Formula; Case; Method; Remark; Hf 4f7/2 binding energy (referenced to the vacuum level of the adsorbate-free surface, calibrated to one measured line) [eV]
amorphous HfO2 with 6.7 OH groups/nm²; "surface Hf atom (bonded to 6 O, and to F of the adsorbate; 3.0 Å below the adsorbate-free surface's top heavy atom) beside reacted HF (split into F (on Hf) and H (on O)), adsorbate coverage of 0.84 per nm²"; PBEsol ΔSCF on r2SCAN+rVV10 geometries; "its lab check passed, but had no case like this; one small patch, and a learned potential made the glass; its calibration, in a metal, may not carry over; other products may be lower; less sure for a transition metal in a compound"; 20.75